Simulation summary

palladium phosphide Pd₁₅P₂ [R3̄], r²SCAN geometry | r2SCAN meta-GGA | G/A (ballistic) across (0001) 0.333 ×10¹⁵ S/m² | G/A (ballistic) across (101̄0) 0.344 ×10¹⁵ S/m² | G/A (ballistic) across (112̄0) 0.343 ×10¹⁵ S/m² | G/A (ballistic) across (101̄1) 0.341 ×10¹⁵ S/m²
a-InGaO (In:Ga = 1:2), In atom (with a share of the trapped electrons; neighbours O at 2.14, 2.24, 2.37, 2.41 and 2.47 Å; nearest metal In at 2.72 Å; 2.52 Å from the defect) at an O vacancy holding one H (charge -1; as H on metal; the missing O was bonded to 2 In and 2 Ga; nearest metals Ga at 1.9 Å, Ga at 2.4 Å, In at 2.5 Å, In at 2.6 Å and In at 2.7 Å) | HSE06 on r2SCAN geometries (remark: such values missed their lab check, which had only other elements; a learned potential made the glass; metals trap two of the electrons, and in HSE06 such forms are almost never as stable as charge +1) | QCC C_Q for In-115 -326 MHz | η_Q 0.68
Si(100)-(2×1), with one H on each dimer atom, etch step (*Si)2(*SiH)SiH + H2O(g) → (*Si)2SiH(OH) + *SiH2 (H2O breaking the Si-Si dimer bond), 1.18 nm² cell | ωB97M-V//r2SCAN+rVV10 (remark: not checked against measurements) | adsorption energy before reaction (negative if bound) -0.26 eV | reaction energy relative to the separated reactants -0.85 eV | reaction energy relative to the separated reactants, at the most favorable site found -0.87 eV
Co_2 cluster supported on a MoSe₂ monolayer | r2SCAN+rVV10 (remark: this method missed its lab check; reactions weren't searched for, so a lower one may exist) | energy of the surface-bond-breaking configuration relative to the lowest-energy intact configuration -0.31 eV
Ir [Fm-3m], P on Ir's site | r2SCAN meta-GGA (remark: not checked against measurements) | formation energy relative to the most stable P site 0.00 eV
Ge_Al in Al₃Ta(110) (Al-terminated, top-plane site) | rev-vdW-DF2 | vertical position of Ge above the clean surface's outermost atoms -0.03 Å | off-center displacement of Ge 0.03 Å | shortest Ge–Al distance 2.62 Å | shortest Ge–Ta distance 2.81 Å | atoms-in-molecules (AIM) charge of germanium -1.28 e | Δr_max (host atoms) 0.03 Å
gas-phase ion-pair formation e⁻ + GaMe3(AsH3) → GaMe3⁻ + AsH3⁺ + e⁻ | CCSD(T)//ωB97X-D3(BJ) (remark: not checked against measurements) | thermodynamic energy threshold E_thr at 0 K 10.03 eV
amorphous InGaZnO4 (cooled at 270 K/ps), In atom (bonded to 6 O; 3.70 Å from the defect) at an O vacancy (charge +2; the missing O was bonded to 3 In and 1 Ga; nearest metals In at 2.2 Å, In at 2.3 Å, Ga at 2.3 Å, In at 2.7 Å and In at 3.4 Å) | r2SCAN meta-GGA (remark: such values missed their lab check, which had only other elements; a learned potential made the glass; the structure isn't a minimum in HSE06; the sign means little, as η is near 1) | QCC C_Q for In-115 282 MHz | η_Q 0.98
Mg-substituted Mo(100) (one host atom replaced in the top layer) | rev-vdW-DF2 (remark: this method missed its lab check on pure metals) | substitutional formation energy E_form (Mg supplied by solid magnesium, Mo removed to solid molybdenum) -1.39 eV
2D SnTe (monolayer, SnS prototype), +1% biaxial strain, nonpolar reference structure in the polar cell | DFT-LDA (remark: not checked against measurements) | energy referenced to the polar state 0.13 meV per 4-atom cell
NiAs-type PtBi | PBEsol + Boltzmann transport (remark: the same calculation in r2SCAN missed its lab check) | electron mean free path in the a direction at 295 K, as the ρλ product over the electron-phonon resistivity 9.19 nm | phonon-limited electron mean free path at 295 K along the c axis, calculated as ρλ divided by the phonon-limited resistivity 8.58 nm | current-weighted electron mean free path along the a axis at 295 K 9.56 nm | electron mean free path along [001], weighted by contribution to the current, at 295 K 9.69 nm
α-quartz SiO₂, P incorporated on the O sublattice, net spin moment: 1 μB for charge +4, 0 μB for charge +3, metastable defect configuration for charge +3 | DD-r2SCAN (remark: it has rearranged away from the named sites; one charge is never the lowest (negative U); a lower electronic state was found; an unsure charge correction) | total mass-weighted distortion ΔQ (+4/+3) 2.77 amu^½ Å | maximum ionic displacement between the +4 and +3 charge states 0.29 Å
the gas-phase dissociation RhCp(N2) → RhCp + N2 | ωB97M-V//ωB97X-D3(BJ) (remark: not checked against measurements; a ground state's spin is unsure) | bond dissociation energy at 0 K 0.64 eV
gas-phase dissociative electron attachment e⁻ + SiMe2(NC4H8) → SiMe2⁻ + NC4H8, ligand: pyrrolidino | r2SCAN-D4//ωB97X-D3(BJ) (remark: not checked against measurements) | thermodynamic energy threshold E_thr at 0 K 2.28 eV
organosilicate glass (SiCOH) with one methyl group to each Si (modelled as Si22C22O33H66), one triplet O2 molecule, at one cell's lowest site, centred 2.17 Å from the nearest atom of the undisturbed glass, closest contact O to H 2.57 Å | r2SCAN on r2SCAN+rVV10 geometries (remark: not checked against measurements; the glass is a bond-switching model; the search can miss sites where the gas takes an electron or reacts) | ΔE_sol (free gas → dissolved state, negative if exothermic) -0.02 eV
Pt [Fm3̄m], Sn substituting for Pt at the unstable stacking fault for 1/6[112̄] slip on (111) | r2SCAN meta-GGA | Bader charge on Sn at the site closest to the fault plane 1.28 e | nearest-neighbor distance of Sn on the site nearest the fault plane 2.776 Å | tin Bader net charge away from the fault (bulk-like site) 1.31 e | nearest-neighbor distance of Sn far from the fault 2.794 Å | relaxation volume Ω_rel in the bulk-like region distant from the fault 3.7 Å³